Simulation summary

cobalt [Fm-3m, no. 225], loosely packed step along the [11-2] direction on the (111) facet, obtained from the unreconstructed stepped (132) surface with single-layer steps and 4.9 Å terraces / RPBE on rescaled PBEsol geometries (remark: the same calculation in r2SCAN+rVV10 missed its lab check) / energy to form one repeat length of step edge 763 meV / E_step per unit length 175.4 meV/Å